At the r2SCAN level, the RbIO2F2 (100) surface (Pca2_1, #29) (d_slab = 4.2 Å) shows an ionisation energy of 7.2 eV.
At the DD-r2SCANH level, neutral Ar at an interstitial site in ordered LiBa0.5Ca0.5P (P-3m1, #164) (54-site supercell) shows a computed widest DOS gap near the Fermi level EF of 1.664 eV and a computed energy separation between the highest filled and lowest empty states of 1.664 eV.
At the r2SCAN+rVV10 level, ordered In0.625Ga0.125Al0.25As (Amm2, #38) shows a mean atomic volume of 26 A^3/atom.
According to HSE06, the W4Mo2C3 (010) surface (Cm, #8) (d_slab = 9.0 Å) has a computed energy gap of 0.0 eV.
At the OFR2 level, Pt on the Au site (3-fold site) in Sr3Au4Al2 (C2/m, #12) (substituted fraction x = 1/12) shows an electronic density of states near the Fermi level (within about 0.4 eV) of 0.543 states/eV per atom.
At the HSE06 level, Sb on the Si site in ThSiSe (I4/mmm, #139) (substituted fraction x = 1/10) shows an electronic density of states near the Fermi level (within about 0.4 eV) of 0.161 states/eV per atom.
According to HSE06, FeCo3N (R-3m, #166) has a maximum local spin moment of 3.437 μ_B.
According to optPBE-vdW, Sn on the As site in In2Ga2N3As (P3m1, #156) (substituted fraction x = 1/4) (remark: doubtful) has an electronic density of states near the Fermi level (within about 0.4 eV) of 0.116 states/eV per atom.